PBE run on HfNb2V3N6 (space group P3m1), +1% uniaxial strain along [11-20] finished: lattice constant a = 2.921 Å, lattice constant c = 16.01 Å, density = 8.386 g/cm³, mean distance to the nearest neighbour = 2.132 Å, shortest distance from Hf to its first shell of neighbours = 2.216 Å, longest distance from Hf to its first shell of neighbours = 2.239 Å